DFT results

crystal & symmetry & functional & remark & total magnetic moment per atom [μB/atom] & experimental value \\
\hline
LaF$_3$ & I4/mmm & DFT-r2SCAN & - & 0.00 & - \\
Bi₂IrI₃ & C2/m & r2SCAN+rVV10 & - & 0.00 & - \\
cubic antiperovskite K$_3$OI & - & DFT-PBE & - & 0.00 & - \\
NaGeCl$_3$ & P2$_1$3 & r2SCAN+rVV10 & - & 0.00 & - \\
BeIrHf & P6$_3$/mmc & DFT-r2SCAN & - & 0.00 & - \\
CoRb$_2$Cl$_6$ & Fm$\bar{3}$m & r2SCAN+U+rVV10 & the magnetic order is undecided & 0.11 & - \\
MnAgK$_2$Cl$_6$ & I4/m & r2SCAN+U & - & 0.40 & - \\
ZnPbB$_2$O$_5$ & C2 & DFT-r2SCAN & - & 0.00 & - \\
CoSbF6 & P2 & r2SCAN+U & - & 0.00 & - \\
TlBI$_4$ & I4$_1$/amd & DFT-r2SCAN & - & 0.00 & - \\
Cu3Au-type PtNi$_3$ & - & DFT-PBE & - & 0.61 & saturation moment per atom = 0.38 μB (Cu3Au type (L1_2), ordered, annealed, ordered; extrapolated to 0 K) \\
IrAlS$_3$ & R3c & DFT-r2SCAN & - & 0.00 & - \\
MnGeO$_4$ & I4$_1$md & DFT-r2SCAN & - & 0.00 & - \\
MoNb$_4$C$_5$ & I4/m & DFT-r2SCAN & - & 0.00 & - \\
CrRuO₄ & Cmmm & DFT-r2SCAN & - & 0.02 & - \\
FeKF$_3$ & I4/mcm & DFT-r2SCAN & - & 0.00 & - \\
PuZr2Si2Sb2 & I4/mmm & DFT-PBE & - & 0.83 & - \\
SnInNi$_4$Mn$_2$ & P4mm & DFT-r2SCAN & - & 1.16 & - \\
GaSc$_3$N & Pm$\bar{3}$m & DFT-PBE & - & 0.00 & - \\
VRb$_3$Cl$_5$ & P6$_3$/mcm & r2SCAN+rVV10 & - & 0.00 & - \\
Hf$_2$Tl$_3$Rb$_2$F$_{13}$ & C2/m & DFT-PBE & - & 0.00 & - \\
AgBa$_2$BS$_4$ & Amm2 & r2SCAN+rVV10 & - & 0.00 & - \\
BiCdO2I & C2/m & DFT-PBE & - & 0.00 & - \\
SnS & P4/nmm & rev-vdW-DF2 & - & 0.00 & - \\